formula; symmetry; case; theory; remark; IP [eV]
thallium lead iodide (TlPbI3); Cmcm; (010) surface, half a plane of Tl termination above 2 I, from the bulk band edges; r2SCAN+rVV10; -; 5.5
Sr2InOsO6; P21/c; (010) surface, ending in O over O, from the bulk band edges; HSE06 hybrid DFT; -; 5.8
(01-1) CaCuO8P2Sr surface; P-1; O termination above O and CuO2, from the bulk band edges; r2SCAN meta-GGA; -; 6.4
(101) As4CdGe2Mg surface; I-4; half a plane of As termination above Mg, from the bulk band edges; r2SCAN+rVV10; -; 4.7
Mg2SnSiP4; I-4; (101) surface, ending in half a plane of P over Mg, from the bulk band edges; HSE06 hybrid DFT; -; 5.6
calcium indium aluminum sulfide (CaInAlS4); Cmcm; (110) surface, InAl termination above S, from the bulk band edges; HSE06 hybrid DFT; -; 6.9
(100) beta-B4NiO7 surface; -; O termination above B, from the bulk band edges; r2SCAN+U; -; 9.8
potassium palladium chloride (K2PdCl4); P4/mmm; (110) surface, half a plane of K termination above Cl, from the bulk band edges; r2SCAN+rVV10; -; 4.8
strontium neodymium copper sulfide (SrNdCuS3); Pnma; (001) surface, Sr termination above S, from the bulk band edges; HSE06 hybrid DFT; 4f levels left out; 3.7
strontium aluminum germanide (Sr14Al8Ge3); R-3; (01-12) surface, half a plane of Sr termination above Al, from the bulk band edges; HSE06 hybrid DFT; -; 3.0
Ge8Se7S; P-1; (-112) surface, ending in Se3S over 4 Se, from the bulk band edges; r2SCAN+rVV10; -; 5.3
Sr3Sc2O5Te; P4/mmm; (001) surface, ending in half a plane of Te over Sr, from the bulk band edges; r2SCAN meta-GGA; -; 6.0
wurtzite-stannite Cu2HgGeS4; Pmn21; (010) surface, ending in 2 S over 2 Cu, from the bulk band edges; HSE06 hybrid DFT; -; 5.8
CaCTeO5; Pbca; (010) surface, ending in O over Ca, from the bulk band edges; r2SCAN meta-GGA; -; 6.8
lanthanum molybdenum nitride (La3MoN5); I4/mcm; (101) surface, half a plane of N termination above La, from the bulk band edges; HSE06 hybrid DFT; -; 4.2
(001) Bi2O6S surface; C2/c; Bi termination above O, from the bulk band edges; HSE06 hybrid DFT; -; 6.4